* PbC6ClF (P1, no. 1): r2SCAN+rVV10 Young's modulus E 132 GPa
* NaIn5Se4S4 (F-43m, no. 216): r2SCAN+rVV10 Young's modulus E 39 GPa
* LiF (lithium fluoride): r2SCAN+rVV10 Young's modulus E 144 GPa; vs measured: Young's modulus = 116 GPa (cubic, 293 K, polycrystal average from single-crystal data)